Calculated properties

Within DFT (r2SCAN), Na$_{3}$Ba$_{3}$AsSb$_{2}$ (space group P$\bar{6}$2m, #189) is found to have an orientationally averaged effective hole mass (harmonic average) of 0.305 m₀.

CaMg$_{4}$Au$_{2}$(001) surface (space group P4$_{2}$/mnm, #136) (d$_{slab}$ = 8.9 Å) was studied in DFT (r2SCAN), where its surface energy σ equals 0.91 J/m^2.

MgZn$_{3}$Si$_{4}$N$_{8}$ (space group C2, #5) was studied in DFT (r2SCAN), where its formation enthalpy equals -1.10 eV per atom.

Neutral Vac$_{\mathrm{Zn}}$ (site 3 of 3) in Sr$_{4}$AuZn$_{3}$ (space group Pmm2, #25) (32-site supercell) was studied in DFT (r2SCAN), where its electronic density of states near the Fermi level (within about 0.4 eV) equals 0.760 states/eV per atom.

Within DFT (r2SCAN), Br$_{\mathrm{Se}}$ in a sheet of Pd$_{2}$Te$_{2}$SeS (1 out of 4) (remark: doubtful) is found to have an E$_{vac}$ − E$_{F}$ of 6.13 eV.

Within hybrid DFT (HSE06), Ni$_{3}$Cu$_{2}$Al (space group P$\bar{3}$, #147) is found to have an electronic density of states near the Fermi level (within about 0.4 eV) of 0.435 states/eV per atom.

As$_{\mathrm{Se}}$ (site 1 of 2) in beta-selenium dioxide (space group Pmc2$_{1}$, #26) (1 out of 8) was studied in DFT (r2SCAN), where its M$_{tot}$ per cell equals 1 μ_B and its max. atomic spin moment m$_{s}$ equals 0.247 μ_B.

Ni$_{\mathrm{Zn}}$ in ZnIn$_{7}$ (space group Fm$\bar{3}$m, #225) (1 out of 4) was studied in r2SCAN+rVV10, where its electronic density of states near the Fermi level (within about 0.4 eV) equals 0.475 states/eV per atom.

Neutral Vac$_{\mathrm{Mg}}$ (next to 3 S and 1 Se) in Mg$_{2}$Cd$_{2}$S$_{3}$Se (space group Cm, #8) (32-atom cell, chemical potentials of the pure elements) was studied in DFT (LDA) (remark: doubtful: it includes the strain energy of another functional's geometry), where its E$_{form}$ equals 5.65 eV.

TaMo$_{3}$(100) surface (space group C2/m, #12) (d$_{slab}$ = 7.9 Å) was studied in optB88-vdW, where its electronic density of states near the Fermi level (within about 0.2 eV) equals 0.923 states/eV per atom.

Cs$_{2}$MgZnAg$_{2}$S$_{4}$ (space group C222, #21) was studied in DD-RSH-CAM, where its photon energy at which the absorption coefficient reaches 10 μm⁻¹ equals 4.864 eV, its optical reflectivity at a wavelength of 589 nm equals 12.45 %, its index of refraction at 589 nm equals 2.091, its k at 589 nm equals 0.000, its index of refraction at 193 nm equals 2.650 and its k at 193 nm equals 1.074.

Within r2SCAN0, As$_{\mathrm{S}}$ in tin disulfide (space group I4$_{1}$/amd, #141) (1 out of 16) (remark: doubtful) is found to have a M$_{tot}$ per cell of 1 μ_B.